DFT results

Compound & Space group & System & Theory & Remark & Result \\
\hline
tetragonal GaCd$_2$KSe$_4$ & No. 82 & - & PET-OMat-S (machine-learned potential) & - & shear modulus (Hill average) 7.61 GPa; Young's modulus (Hill average) 21.31 GPa; elastic constant C11 42.81 GPa; elastic constant C12 30.81 GPa; elastic constant C13 31.16 GPa; elastic constant C33 49.88 GPa \\
monoclinic Ga$_2$AlAg$_3$O$_6$ & No. 12 & - & DFT-PBEsol & - & lowest optical phonon at the zone centre (negative if imaginary) 87.73 cm⁻¹ \\
tetragonal BaNa$_2$SiS$_4$ & No. 121 & - & vdW-DF-C09 & - & formation energy -1.55 eV per atom \\
tetragonal ZnBeO$_2$ & No. 122 & ε$_{biax}$ = +1.5% in the (100) plane & SCAN+rVV10 & - & computed band gap 3.23 eV \\
trigonal Cu$_9$Au$_2$Ga & No. 164 & - & DFT-PBEsol & - & elastic constant C33 255.6 GPa; elastic constant C44 42.31 GPa; Poisson's ratio (Hill average) 0.369; longitudinal speed of sound in a polycrystal 4.464 km/s; transverse speed of sound in a polycrystal 2.034 km/s; elastic Debye temperature 293.4 K \\
rhombohedral ordered AlAs$_{0.2}$Sb$_{0.8}$ & No. 160 & - & PET-MAD-S 1.6 (machine-learned potential) & - & formation energy -0.31 eV per atom \\
trigonal CPb$_3$ & No. 156 & - & GAM & - & volume 29.7 Å³ per atom \\
Rb2ScInI2Br4 & P-1 & - & mTASK & - & hole mass (harmonic mean over directions) 0.764 m_e \\
Ta3Nb5AlGaGe2 & P1 & - & PET-MAD-S 1.6 (machine-learned potential) & - & volume 16.9 Å³ per atom \\
tetragonal RhPt$_2$Ni & No. 123 & - & PBEsol+DMFT & - & computed band gap 0.00 eV \\
monoclinic Br & No. 14 & - & PBEsol0 & - & computed smallest direct gap 2.931 eV \\
tetragonal Zn$_2$AuYGe & No. 107 & - & DFT-PBEsol & - & elastic constant C33 169.6 GPa; elastic constant C44 44.17 GPa; Drude plasma energy (mean over directions) 4.452 eV; Drude plasma energy (in the basal plane) 4.896 eV; Drude plasma energy (along c) 3.397 eV; resistivity times mean free path, ρλ (mean over directions) 17.27 10⁻¹⁶ Ω m² \\
tetragonal PbRh$_4$Sr$_4$Si$_3$ & No. 107 & - & DFT (LDA) & doubtful: it includes the strain energy of another functional's geometry & formation energy -0.68 eV per atom \\
Nb2Ta4Mo3 & P-3m1 & - & DFT-r2SCAN & - & density of states within about 0.2 eV of the Fermi level 0.878 states/eV per atom \\
Ba2LaSbO6 & Fm-3m & on the lattice of Ba2HoSbO6 & DFT-PBEsol & - & computed smallest direct gap 4.518 eV \\
cubic WCaRaBaO$_6$ & No. 216 & - & DFT-r2SCAN & - & formation energy -3.04 eV per atom \\
cubic PbCo$_2$Fe & No. 225 & - & PBEsol+SOC & - & density of states within about 0.2 eV of the Fermi level 1.175 states/eV per atom; largest spin moment on one atom 2.949 μB; largest orbital moment on one atom, in size 0.084 μB \\
trigonal Cu$_2$Mg$_2$Eu$_3$P$_4$ & No. 164 & - & HSE12s & - & largest spin moment on one atom 6.986 μB \\
In3Ga2Sb5 & R3m & - & DFT-r2SCAN & - & density 5.551 g/cm³; mean distance to the nearest neighbour 2.729 Å; lattice constant a 4.518 Å; lattice constant c 55.47 Å; mean distance from the Sb site to its 4 nearest neighbours 2.770 Å \\
tetragonal ordered WGe$_{0.25}$Si$_{1.75}$ & No. 99 & - & DFT-PBEsol & - & volume 13.6 Å³ per atom \\
monoclinic Sn$_2$CaO$_5$ & No. 15 & - & r2SCANh & - & computed smallest direct gap 3.117 eV \\
monoclinic Hf$_2$ZrS$_2$Se$_4$ & No. 12 & - & r2SCAN+rVV10 & without LO-TO splitting & highest zone-center phonon 310 cm⁻¹ \\
orthorhombic SnPdMgSrGe & No. 20 & - & DFT-PBEsol & - & longitudinal speed of sound in a polycrystal 4.092 km/s; transverse speed of sound in a polycrystal 2.144 km/s; elastic Debye temperature 253.1 K \\
rhombohedral AlGa$_4$BN$_6$ & No. 146 & - & DFT-HSE06 & - & formation energy -0.69 eV per atom \\
Ni$_2$SiO$_4$ spinel & - & ε$_{biax}$ = +0.8% in the (110) plane & PBEsol+DMFT & - & largest lasting moment of a d shell in the paramagnet 1.880 μB; largest instantaneous moment of a d shell 1.912 μB \\
AlPbO3 & P-31m & - & MS-PBEl & doubtful: the gap is so narrow that the bands may be inverted & hole mass (harmonic mean over directions) 0.101 m_e \\
orthorhombic ordered Ga$_{0.75}$Al$_{0.25}$P$_{0.25}$As$_{0.75}$ & No. 25 & - & DFT-r2SCAN & - & longest distance from Ga to its first shell of neighbours 2.447 Å \\
zinc-blende ZnSe & F-43m & +3% uniaxial strain along [001], other dimensions held & DFT (LDA) & - & lowest optical phonon at the zone centre (negative if imaginary) 206.9 cm⁻¹ \\
tetragonal MgSrBa$_2$ & No. 123 & with the lattice vectors of Ba$_2$SrZn & rMS-RPBEl & - & density of states within about 0.2 eV of the Fermi level 1.231 states/eV per atom \\
trigonal AlIn$_2$NAs$_2$ & No. 156 & with the lattice vectors of In$_2$AlNSb$_2$ & DFT-r2SCAN & - & density of states within about 0.2 eV of the Fermi level 0.116 states/eV per atom \\
normal spinel SnMg$_2$O$_4$ & - & - & SCAN0 & - & computed band gap 4.82 eV \\
orthorhombic ordered Mg$_{0.5}$Zn$_{0.5}$ThN$_2$ & No. 25 & - & PET-OMat-S+D3(BJ) (machine-learned potential) & - & bulk modulus 107 GPa \\